Simulation summary

r2SCAN+rVV10 predicts that the reaction C(CH3)3* → H* + CH2C(CH3)2(g) (β-hydride elimination; the group's β H atom goes to a surface Sb atom that is bonded to its site) at two bonded surface atoms (Al-C(CH3)3 and bare Sb) on otherwise clean (110)-oriented AlSb surface (1.61 nm² cell) has a ΔZPE‡ of -0.21 eV and a ZPE contribution to the reaction energy, taken to the separated products of -0.17 eV.
r²SCAN gives an O atom (bonded to 2 In and 1 Ga; to 3 In and 1 Ga without the defect; 2.82 Å from the defect) at interstitial H (charge -1; as a hydroxyl; nearest metals Ga at 2.4 Å, In at 2.5 Å, In at 2.8 Å, In at 3.0 Å and In at 3.6 Å) in amorphous In-Ga-Zn oxide (In:Ga:Zn = 3:2:1) (remark: not checked against measurements; a learned potential made the glass; it may ionize in a larger cell; metals trap two of the electrons, and in HSE06 such forms are almost never as stable as charge +1; without the cell's charged background, about 0.2 eV higher per unit of positive charge; with the core hole its sign may differ) an initial-state O 1s binding energy relative to the average for oxygen in the defect-free film of -1.04 eV and a ΔE_B(O 1s, initial state) with respect to the same site in the defect-free cell of -0.95 eV.
r²SCAN predicts that the Co-Mn pair (Co on Cu's site and Mn on Cu's site) in Cu (copper) (Fm-3m) (108-site supercell) has a Co–Mn distance in the lowest-energy configuration found of 2.56 angstrom.
harmonic transition-state theory on RPBE//rev-vdW-DF2 gives the reaction SiI3OH* → SiI3* + OH* on Si-terminated Mo5Si3(110) (remark: an adsorbed state has a lower form, perhaps behind a barrier; the path may rise further; only an estimate, as no saddle converged; the reactant is unbound in this method, so this means little) a log10 of the forward rate coefficient in s⁻¹ at 200 °C of 9.7, a log10 of the forward rate coefficient in s⁻¹ at 300 °C of 10.3 and a log10 of the forward rate coefficient in s⁻¹ at 400 °C of 10.6.
DD-RSH-CAM gives P_Te in ordered Mg₀.₇₅Cd₀.₂₅Te (P-43m) (an ordered alloy) a nearest-neighbor P-Te distance (charge state +3) of 2.48 angstrom, a phosphorus displacement from the lattice site in the +3 charge state of 0.77 angstrom, a nearest-neighbor P-Mg distance (charge state +1) of 2.48 angstrom and a phosphorus displacement from the lattice site in the +1 charge state of 0.99 angstrom.
TASK on r2SCAN+rVV10 geometries predicts that a shorted capacitor of polar (Pca21) ZrO2 (001) between Al(111) electrodes (8 cation planes thick, fcc Al strained to fit the film, abrupt single-domain model, polarization counted from cubic fluorite) (remark: not checked against measurements; the electrode is strained by up to 6.5%) has a through-thickness electric field in the film (positive along P, negative against it) of 1.7 MV/cm.
rev-vdW-DF2 gives the reaction Rh(EtCp)(chd)* → Rh(EtCp)* + chd* on Rh(211) precovered with 7.9 O per nm² (1.78 nm² cell, chd: 1,3-cyclohexadiene) (remark: this method missed its lab check on clean surfaces' barriers; the layer rearranges into a higher form than its reference, and a lower one may exist; it binds differently on the clean surface) a ΔE_a,app (covered − clean), with gas-phase reference states of 2.30 eV.
B3LYP-D4/C-PCM gives the first transition structure for uncatalysed aqueous hydrolysis of the Si-Si bond of the silicon cluster model SiH(SiH₃)₂-SiH₃ (6 further explicit waters, in pure water, associative path; at this point: Si-O forms and 2 H transfers) a Si(central)–Si(leaving) bond length of 2.343 angstrom, a magnitude of the imaginary wavenumber of 560 cm^-1, an incipient Si–O bond length of 1.949 angstrom and an angle θ between the incipient bond and the bond to the leaving group (LG) of 95 degrees.